DFT results

interstitial fluorine just below the aluminum-terminated (110) surface of Al₃Ti, least strongly bound atom of the F adlayer (5.7 nm⁻², 4 per cell), lowest-energy site at a depth of 2.15 to 5 Å, other adatoms remaining on the surface by BEEF-vdW on rescaled rev-vdW-DF2 geometries (remark: the same calculation in rev-vdW-DF2 missed its lab check on pure metals) → relative energy vs. surface F 2.55 eV